Calculated properties

Mg₅PtZn₄ (P4/mmm), neutral platinum antisite on the zinc site (Pt_{Zn}) (8-fold site), vs. pure elements, 40 atoms/cell
functional: DFT-HSE06
remark: doubtful: it includes the strain energy of another functional's geometry
defect formation energy: -2.1 eV

Rb2PdI2Br4 (I4/mmm), neutral I-on-Br antisite, 36-atom cell, from the pure elements
functional: DFT-r2SCAN
defect formation energy: 0.4 eV

MgCu₃Zn₉ (P1̄), neutral magnesium antisite on the zinc site (Mg_{Zn}) (14-fold site), vs. pure elements, 26 atoms/cell
functional: r2SCAN+D3(BJ)
defect formation energy: -0.1 eV

Mg₃TiTa₃N₈ (R3̄m), neutral magnesium self-interstitial (Mgᵢ), vs. pure elements, 30 atoms/cell
functional: r2SCAN+SOC
defect formation energy: -2.6 eV

Mg3In2SnO8 (Cm), neutral O vacancy (site 2 of 8), 28-atom cell, from the pure elements
functional: DFT-r2SCAN
defect formation energy: 4.8 eV

YSc₄In₃N₈ (P2/m), neutral missing nitrogen atom (v_{N}) (next to 3 In, 2 Sc and 1 Y), vs. pure elements, 32 atoms/cell
functional: DFT-PBEsol
defect formation energy: 2.3 eV

Pd₂Te₃ (R3̄), neutral interstitial nitrogen atom (Nᵢ), 40-atom simulation cell, Pd-rich chemical potentials
functional: DFT-HSE06
remark: doubtful: it includes the strain energy of another functional's geometry
defect formation energy: 2.8 eV

Y₈Bi₃SbTe₄ (R3̄m), neutral missing tellurium atom (v_{Te}) (site 1 of 2), vs. pure elements, 32 atoms/cell
functional: DFT-PBEsol
defect formation energy: 3.7 eV

ordered InP₀.₁₂₅As₀.₈₇₅ (Pm), neutral phosphorus antisite on the arsenic site (P_{As}) (site 2 of 7), vs. pure elements, 32 atoms/cell
functional: DFT-HSE06
remark: doubtful: it includes the strain energy of another functional's geometry
defect formation energy: 0.1 eV

FeCo₂ (P4/mmm), neutral missing cobalt atom (v_{Co}) (next to 4 Co and 4 Fe), 24-atom simulation cell, Co-rich chemical potentials
functional: DFT-r2SCAN
defect formation energy: 1.9 eV

Y₂Ni₄CuP₃ (P4̄m2), neutral missing yttrium atom (v_{Y}), vs. pure elements, 40 atoms/cell
functional: SOGGA
remark: doubtful: it includes the strain energy of another functional's geometry
defect formation energy: 5.0 eV

Ba₂TaRuO₆ (P4/mmm), neutral missing oxygen atom (v_{O}) (next to 1 Ru and 1 Ta), vs. pure elements, 30 atoms/cell
functional: DFT-PBEsol
defect formation energy: 4.8 eV

FeIr₂Rh (Pmm2), neutral missing iridium atom (v_{Ir}) (next to 2 Fe, 6 Ir and 4 Rh), vs. pure elements, 32 atoms/cell
functional: PET-OMat-S (machine-learned potential)
remark: not the ground state
defect formation energy: 1.9 eV

ordered Ge₀.₇₅Si₀.₂₅ (R3̄), neutral missing germanium atom (v_{Ge}), 64-atom simulation cell, Si-rich chemical potentials
functional: DFT (LDA)
remark: doubtful: it includes the strain energy of another functional's geometry
defect formation energy: 1.6 eV

Mg₄In₂N (I4₁/amd), neutral missing indium atom (v_{In}), vs. pure elements, 28 atoms/cell
functional: optB88-vdW
remark: doubtful: it includes the strain energy of another functional's geometry
defect formation energy: 1.2 eV

Co₂NiCuAl₄ (Amm2), neutral missing copper atom (v_{Cu}), vs. pure elements, 32 atoms/cell
functional: DFT-r2SCAN
defect formation energy: 0.2 eV